Computed values

Compound & Case & Theory & Remark & IP − IP_bare (each from the bulk valence band edge and averaged over both faces) [eV] \\
\hline
unsupported 6-cation-layer (010) slab cleaved from ferroelectric o-ZrO2 (Pca21) & polarization along c, NH3 adsorbed on both sides, 2 per side per 27 Å² surface cell & r2SCAN+rVV10 & not checked against measurements; the bare film is only metastable; sensitive to the arrangement of H & -3.11 \\